When Ta2FeGa3 [P63/mmc] is calculated with DFT (r2SCAN), the magnetic moment is 0.0 Bohr magnetons per atom. We ran DFT (r2SCAN) on Ag(O2)F [C2221] and found that its average Bader volume per Ag atom is 18.1 Å^3, its average Bader volume per O atom is 13.1 Å^3 and its average Bader volume per F atom is 13.6 Å^3. When Sr2PtGaN [P21/m] is calculated with DFT (r2SCAN), the plasma frequency is 2.91 eV, the rms electron group velocity at E_F is 4.93 ×10⁵ m/s, the ρ_0 × λ is 32.0 ×10⁻¹⁶ Ω m², the lowest plasma frequency ω_p is 1.79 eV, the maximum Drude plasma frequency is 4.21 eV and the product of bulk resistivity and mean free path (ρ_0λ) along the optimal axis is 18.0 ×10⁻¹⁶ Ω m². We ran DFT (r2SCAN) on RbCuAl(PO4)2 [P21/c] and found that its K_0 is 64 GPa. When BaNi3Au2 [P6/mmm] is calculated with DFT (r2SCAN), the volume is 18 Å³ per atom. When CuAu4Si [P-1] is calculated with DFT (r2SCAN), the ΔE_f is 0.0 eV/atom. When CaLaAgSe3 [P21/m] is calculated with r2SCAN+rVV10, the average Bader volume per Ag atom is 19.7 Å^3, the average Bader volume per Ca atom is 14.8 Å^3, the average Bader volume per La atom is 21.5 Å^3 and the average Bader volume per Se atom is 34.7 Å^3. When C16H20O2S [P-1] is calculated with r2SCAN+rVV10, the computed band-gap energy is 3.9 eV.